Calculated properties

KHBPO5 [Cc]
functional: r2SCAN
formation energy: -2.3 eV per atom

K4GaF5 [P1]
functional: r2SCAN+rVV10
formation energy: -2.7 eV per atom

hexagonal Sc-Ni-Pd-Ga compound Sc3NiPd2Ga3 [P-62m]
functional: r2SCAN
B0: 119 GPa

trigonal Mn-Ag compound MnAg4 [P-3m1]
functional: PBE
volume per atom: 17 A^3/atom

monoclinic Ag3CoF6 (silver cobalt fluoride) [C2/m]
functional: r2SCAN+U
maximum atomic magnetic moment μ_max: 3.08 μ_B
saturation magnetisation μ_0M_s: 0.00 T
energy of the lowest non-ferromagnetic order relative to the ferromagnetic state: -5 meV per magnetic atom

KLaTiO4 [P4/nmm]
functional: r2SCAN
density: 4.63 g/cm3
formation energy with respect to competing phases: 48 meV atom⁻¹
E_coh: 6.19 eV per atom

LuAuAl [P-62m]
functional: r2SCAN
density: 11.16 g/cm3
formation energy with respect to competing phases: -82 meV atom⁻¹
E_coh: 4.63 eV per atom
DOS(EF): 0.49 per eV per atom

tetragonal Rh-Be-Zn compound Rh5Be3Zn2 [P4/mmm]
functional: r2SCAN
formation energy: -0.5 eV per atom

tetragonal CeNiBN [P4/nmm]
functional: r2SCAN
remark: the magnetic order is undecided
net spin moment: 0.0 μB/atom

rhombohedral Li4NbS2Cl3 [R3m]
functional: HSE06+D3
formation energy: -1.9 eV per atom

Au2PbP2 [Cmcm]
functional: r2SCAN+rVV10
formation energy: -0.2 eV per atom

trigonal PdAs2O6 [P-31m]
functional: HSE06+D3
computed Eg (direct): 3.28 eV
density: 6.32 g/cm3
formation energy with respect to competing phases: -51 meV atom⁻¹